DFT results

r²SCAN predicts that a (100) film of Fe-Pd-Ni compound Fe4Pd4Ni5 (film thickness ~9 Å, plane indexed on the ordered lattice, Co replacing the outermost Fe atoms) has a magnetic moment of 1.30 μ_B/atom.
r²SCAN+SOC gives Sc8RuCu2 (space group C2/m) a mean atomic volume of 20.2 A^3/atom.
HSE predicts that the (11-20) surface of PtPd (space group P-6m2) (4.1 Å film) has a work function Φ of 4.66 eV.
r²SCAN gives LaMn2GeSi (space group I4mm, #107) (remark: doubtful) a compression modulus of 70 GPa.
PET-OMAD-S (machine-learned potential) gives Zr4SeS7 (space group R3m) a transverse sound velocity v_t of the polycrystalline aggregate of 2.576 km s⁻¹ and a Debye temperature from elastic constants of 299.6 K.
GGA-PBEsol predicts that the Mg-La-Ag compound Mg5La6Ag (space group Cmmm, #65) has a D(E) averaged from about 0.4 eV below to about 0.4 eV above E_F of 1.021 states/eV per atom, a Voigt–Reuss–Hill shear modulus of 19.82 GPa, a polycrystalline Young's modulus (Hill) of 50.88 GPa, a Hill-averaged Poisson ratio of 0.284, a v_L (polycrystal) of 3.613 km s⁻¹ and a transverse sound velocity v_t of the polycrystalline aggregate of 1.985 km s⁻¹.
GGA-PBEsol predicts that the V-Fe compound V7Fe6 (space group R-3m, #166) has a D(E) averaged from about 0.4 eV below to about 0.4 eV above E_F of 1.289 states/eV per atom, a spin polarization ratio near the Fermi energy of -6.22 %, a Voigt–Reuss–Hill shear modulus of 98.45 GPa, a polycrystalline Young's modulus (Hill) of 258.8 GPa, a second-order elastic constant C11 of 414.6 GPa and a second-order elastic constant C12 of 160.7 GPa.
vdW-DF2 predicts that CaRh2Ge2 (calcium rhodium germanide) (space group P4/nmm, #129) has a D(E) averaged from about 0.4 eV below to about 0.4 eV above E_F of 0.484 states/eV per atom.